Calculated properties

When Zn6S2Se3Te in P3m1 is calculated with PBE0+D3(BJ), the calculated E_gap is 2.13 eV.

When YGa3O6 in R3 (-1% (0001) biaxial strain) is calculated with r2SCAN+D3(BJ)-ATM, the mean atomic volume is 10.4 Å3/atom.

When TiWNi2Si4 in P2/m is calculated with PET-OMat-S (machine-learned potential), the enthalpy of formation is -0.33 eV atom⁻¹.

We ran PBEsol on In3Al5N8 in P3m1 (shear strain of +2.25% between the [1-100] and [0001] directions) and found that its hole effective mass mh* harmonically averaged over directions is 0.596 m0, its strain energy is 1.294 meV atom⁻¹ and its shearing stress (τ) is 1.499 GPa.